Computed values

In6P5As [Pmm2], neutral P vacancy (site 3 of 3), 24-atom cell
functional: r²SCAN
calculated widest gap in the density of states around EF: 0.317 eV
calculated energy separation between the highest filled and lowest empty states: 0.000 eV

WNb2S4Se2, Sb substituting for Se (SbSe) in a sheet, 1 in every 8 substituted
functional: vdW-DF3-opt2
remark: doubtful
work function φ: 5.99 eV

Cu2NiCo(11-20) slab [P-6m2, No. 187], 7.4 Å thin film
functional: HSE
remark: doubtful
work function φ: 4.19 eV

Co2ScBSi(100) slab [I4mm, No. 107], 7.2 Å thin film
functional: r²SCAN
nearest-neighbor distance averaged over all atoms: 2.139 Å
vertical distance between the film's topmost and bottommost nuclei: 5.711 Å
shortest interatomic distance: 1.934 Å

WYO4 [Cmmm, No. 65]
functional: TASK
density of states within about 0.2 eV of the Fermi energy: 0.397 states/eV per atom

Sr3GaO [Pm-3m], neutral N interstitial, 40-atom cell, from the pure elements
functional: PBEsol+D3(BJ)
remark: doubtful: it includes the strain energy of another functional's geometry
defect formation enthalpy ΔHf: -0.75 eV

HgGa2Se3Te [P1], In substituting for Hg, 1 in 5
functional: r²SCAN
lattice constant a: 5.936 Å
unit cell dimension b: 6.036 Å
c-axis length: 6.857 Å
mean dopant–neighbour distance over the 4 closest atoms: 2.745 Å
change in average atomic volume: 1.344 %

Al6TiSc [P4/mmm, No. 123], neutral Al vacancy (VAl) (next to 8 Al, 2 Sc and 2 Ti), 32-atom simulation cell, with respect to the elemental phases
functional: PET-OMat-S (machine-learned potential)
defect formation enthalpy ΔHf: 1.25 eV

In2V3TiC2 [P3m1, No. 156], neutral vanadium vacancy (Vac_V) (site 1 of 3), 32-atom simulation cell, with respect to the elemental phases
functional: BEEF-vdW
remark: doubtful: it includes the strain energy of another functional's geometry
defect formation enthalpy ΔHf: 2.95 eV

HfLa2CaO6(010) slab [P2_1/c, No. 14], 9.0 Å thin film
functional: HISS+SOC
calculated energy band gap: 5.04 eV

Ru3Ti2Y [P4/mmm, No. 123]
functional: GGA-PBEsol
wavenumber of the lowest-lying optical phonon at the Brillouin zone centre (negative if imaginary): 88.74 1/cm

SnGeTe2 [Pmc2_1, No. 26], isolated sheet, N = 2 layers
functional: rVV10
remark: doubtful: the cells may differ in a second way, such as a distortion that only some of them made, so their differences needn't come from the stated change
electron affinity (EA): 3.57 eV

AgGa2Se4 [P-42m], Cu substituting for Ag, 1 in 4
functional: SevenNet-l3i5 (machine-learned potential)
ΔE_sub: -0.25 eV

Al3Cr [I4/mmm, No. 139], Sb substituting for Cr (SbCr), 1 in every 8 substituted
functional: r²SCAN
density of states within about 0.4 eV of the Fermi energy: 0.315 states/eV per atom
spin polarisation in the vicinity of the Fermi level: -3.40 %
total spin magnetic moment of the cell: 3.396 μB
maximum local spin moment: 3.059 μB

CaCsHF2 [P4/mmm, No. 123], Na substituting for Ca (NaCa), 1 in every 6 substituted
functional: r2SCAN+rVV10
total spin magnetic moment of the cell: 1 μB
maximum local spin moment: 0.251 μB

ZnMgS2 [P3m1, No. 156]
functional: GGA-PBEsol
atomic volume: 20.9 Å³ per atom

In4SeS3 [P1, No. 1]
functional: r2SCAN+D3(BJ)
crystal density: 5.358 g/cc
nearest-neighbor distance averaged over all atoms: 2.569 Å
lattice constant a: 6.045 Å
unit cell dimension b: 6.055 Å
c-axis length: 6.122 Å
mean interatomic distance between selenium and its 3 nearest neighbouring atoms: 2.676 Å

In2Pd7Ba3(100) slab [C2/m, No. 12], 9.4 Å thin film
functional: HSE
density of states within about 0.2 eV of the Fermi energy: 0.370 states/eV per atom

SnZnBa2 [P2_1/m, No. 11], Ge substituting for Sn (GeSn), 1 in every 8 substituted
functional: r²SCAN
lattice constant a: 7.046 Å
unit cell dimension b: 4.799 Å
c-axis length: 9.475 Å
mean dopant–neighbour distance over the 2 closest atoms: 2.777 Å
change in average atomic volume: -1.137 %

AlPt6Ba2P [R-3m, No. 166]
functional: WC
calculated energy band gap: 0.00 eV

Ag2SiS3(100) slab [Cmc2_1, No. 36], 11.4 Å thin film
functional: LAK
remark: doubtful: it includes the strain energy of another functional's geometry
E_surf: 0.24 J/m²

MgY2Ag, (110) film, about 10 Å thick
functional: optB88-vdW
work function φ: 3.75 eV

CaPS3 [C2/m, No. 12]
functional: PET-MAD-S 1.6+D3(BJ) (machine-learned potential)
atomic volume: 24.0 Å³ per atom

MoNb2Ti(110) slab [Fm-3m, No. 225], 6.8 Å thin film
functional: HISS
density of states within about 0.2 eV of the Fermi energy: 0.960 states/eV per atom